Simulation summary

compound & space group & case & functional & remark & result \\
\hline
gas-phase ligand exchange TiHCpCl2 + SiH4 → TiH2CpCl + SiH3Cl & - & - & ωB97M-V//ωB97X-D3(BJ) & - & Eckart tunnelling correction κ for the highest-energy TS at 100 °C 1; Eckart tunnelling correction κ for the highest-energy TS at 200 °C 1; Eckart tunnelling correction κ for the highest-energy TS at 300 °C 1; Eckart tunnelling correction κ for the highest-energy TS at 400 °C 1 \\
reaction Ru(C6H6)(chd)* → Ru(cyclo[CCHCHCHCHCH])(chd)* + H* on Ru(10-15) precovered with 1.2 chd per nm² & - & 1.69 nm² cell, chd: 1,3-cyclohexadiene & r²SCAN+rVV10//rev-vdW-DF2 & the same calculation in rev-vdW-DF2 missed its lab check on clean surfaces' barriers; an adsorbate's ring lies on the surface, and has nearly left its metal & forward activation barrier from the adsorbed reactant 0.70 eV \\
hexagonal La$_2$O$_3$ & P$\bar{3}$m1, #164 & missing O atom adjacent to interstitial H (v$_{O}$–H$_{i}$), charge -3, spin 1, on the O site with 4 La at a mean 2.39 Å, about C3v symmetry, nucleus: La with 7 O at 2.36 to 2.87 Å and 1 H at 2.38 Å, 3.76 Å from the atom with the most spin & HSE & hardly checked against measurements for such a metal; not fully relaxed; the orbital term is left out, and may be large; the isotropic part lacks core polarization & A$_{iso}$(¹³⁹La) -8.19 MHz; anisotropic ¹³⁹La hyperfine coupling constant b (A∥ = a + 2b) -0.35 MHz \\
aqueous-phase ligand exchange [Ba(H$_2$O)$_9$]²⁺ + C$_3$H$_2$O$_4$²⁻ → [Ba(C$_3$H$_2$O$_4$)(H$_2$O)$_8$] + H$_2$O & - & ligand, in any protonation state: malonate & ωB97M-V/C-PCM//B3LYP-D4 with no outer waters & the same calculation in ωB97M-V/SMD missed its lab check & base-10 logarithm of the binding constant K at 25 °C 8.9 \\
alpha-quartz GeO$_2$ & P3$_1$21, #152 & N incorporated on the O sublattice adjacent to Y incorporated on the Ge sublattice (N$_{O}$–Y$_{Ge}$), charge 0, spin 1, about C1 symmetry, nucleus: N with 1 Ge at 1.87 Å and 1 Y at 2.56 Å, part of the defect and with the most spin & r²SCAN on HSE06 geometries & - & C$_Q$(¹⁴N) -3.58 MHz; atomic spin population (Voronoi partitioning) 1.848 electrons \\
the reaction Al(CH3)2F* → Al(CH3)F* + CH3* on Rh(211) & - & - & RPBE//rev-vdW-DF2 & this method puts whole depositions too far uphill & reaction energy E$_{rxn}$, non-interacting separate adsorbates -0.13 eV \\
gas-phase dissociation YCl2(OtBu) → YCl(OtBu) + Cl & - & - & CCSD(T)//ωB97X-D3(BJ) & not checked against measurements & bond dissociation energy (BDE) at 0 K 5.30 eV \\
low quartz (SiO$_2$) & - & S incorporated on the O sublattice adjacent to interstitial H (S$_{O}$–H$_{i}$), overall spin moment 1 μB when the defect charge is 0, 0 μB when it is -1, metastable arrangement when it is 0 & r²SCAN & one charge is never the lowest (negative U); such values missed their lab check & lattice relaxation energy in charge state 0, starting from the relaxed structure of charge state -1 1.34 eV; S$_{HR}$ in charge state 0, from the geometry of charge state -1 47; effective phonon frequency ħΩ for charge state 0 in the 0/-1 configuration coordinate diagram 23 meV; lattice relaxation energy in charge state -1, starting from the relaxed structure of charge state 0 1.29 eV; S$_{HR}$ in charge state -1, from the geometry of charge state 0 47; effective phonon frequency ħΩ for charge state -1 in the 0/-1 configuration coordinate diagram 21 meV \\
unsupported (101) nanosheet comprising 6 cationic layers of t-Hf$_{0.5}$Zr$_{0.5}$O$_2$ (P42/nmc) & - & indexed on a 3.6 × 3.6 × 5.2 Å cell, Hf and Zr in alternate planes, with 2 H2O taken up on each face, doped with 2 N for O and 1 O vacancy per 45 Å² cell, dopants in the second cation layer at the face with the higher vacuum level before doping & r²SCAN+rVV10 & not checked against measurements; includes a lasting rearrangement of the host; sensitive to the arrangement of H & vacuum-level offset relative to its undoped value (high-E$_{vac}$ face minus low-E$_{vac}$ face, labelled prior to doping) -1.10 eV \\
fourth intermediate in the aqueous cleavage of the Si-N bond of Si(NH2)F2-NHSiH3 (a cluster model of silicon nitride) by HO2⁻ (keeping its O-O bond) & - & 3 further explicit waters, etchant at 1 mol/L, associative path; at this point: adduct & B3LYP-D4/C-PCM & - & d(Si–N) for the bond to the leaving group 1.984 Å \\
amorphous multicomponent oxide with In, Ga and Zn cations in a mole ratio of 1:4:1 & - & metal atom (of those within 4 Å) whose 1s level changes most at an O vacancy (charge +2) & r²SCAN & such values missed their lab check, which had only other elements; a learned potential made the glass; some sites include a lasting rearrangement of the glass & average absolute ¹¹⁵In quadrupole coupling constant C_Q over 5 sites occupied by In 284 MHz; ¹¹⁵In quadrupole coupling e²qQ/h (C_Q), smallest magnitude among 5 sites occupied by In 171 MHz; largest ¹¹⁵In NMR quadrupolar coupling magnitude C_Q among 5 sites where the atom in question is indium 348 MHz; variability (1 SD) in the magnitude of the ¹¹⁵In QCC (C_Q) across 5 In-occupied sites 69 MHz \\
aqueous cleavage of the Si-B bond of Si(OH)3-BH3⁻ (a cluster model of boron-doped silicon) by F⁻ & - & dissociative route in 1 M etchant with 3 extra explicit solvent waters & DLPNO-CCSD(T)/CBS//B3LYP-D4 plus ωB97M-V/SMD solvation & this method missed its lab check; continuum solvation is poor at so high a charge & ΔG‡(25 °C, largest rise from reactants or any earlier minimum) 157.3 kJ/mol; log₁₀(k$_{TST}$/s⁻¹) per bond (25 °C, [etchant] = 1 M) -14.8 \\
InAl3P4 & P-43m & Zr on In's site, an ordered alloy & r²SCAN with HSE06 band edges + a polaron self-interaction correction & less sure for a partly filled d or f shell; the host's gap may be too narrow; this method missed its lab check & (+/0) level relative to the valence band maximum 1.65 eV; (+/0) level's depth below the conduction band minimum 0.76 eV \\
hydroxylated (001) surface of anatase TiO$_2$ with 4.7 terminal OH groups per nm² & - & C atom (in C9H24N3Ti; bonded to 2 H, N and C; one of 3 alike) of the adsorbed product of the step O-H* + Ti(NEtMe)4 → O-Ti(NEtMe)3* + HNEtMe, θ = 0.78 nm⁻² & r²SCAN+rVV10 & the real surface's full reconstruction is left out; the product may have lower forms & interatomic distance between bonded C and H atoms 1.10 Å; interatomic distance between bonded C and N atoms 1.46 Å; r(C-C) 1.52 Å; Δz above the uppermost heavy atom of the adsorbate-free surface 2.9 Å \\
OH-terminated amorphous InGaZnO$_4$ (6.9 OH nm⁻²) & - & surface O atom (bonded to Ga and Zn, and to Sn of the adsorbate; 0.8 Å below the adsorbate-free surface's top heavy atom) beside the adsorbed product of the step O-SnBr3* + H2O → O-SnBr2(OH)* + HBr (earlier: SnBr4 binds at O-H and loses Br as HBr), θ = 0.86 nm⁻² & r²SCAN+rVV10 & one small patch, and a learned potential made the glass; the surface is metastable, as it has a lower form; the product may have lower forms & interatomic distance between bonded O and Ga atoms 1.83 Å; interatomic distance between bonded O and Zn atoms 1.87 Å; d(O–Sn_ads) 2.10 Å \\
reaction MoH2Cp2* → MoHCp2* + H* on Mo(321) precovered with 6.6 CO per nm² & - & slab cell with a surface area of 1.67 nm² & optB88-vdW//rev-vdW-DF2 & the same calculation in rev-vdW-DF2 missed its lab check on clean surfaces' barriers; an adsorbate's ring lies on the surface, and has nearly left its metal & forward activation barrier from the adsorbed reactant 0.58 eV \\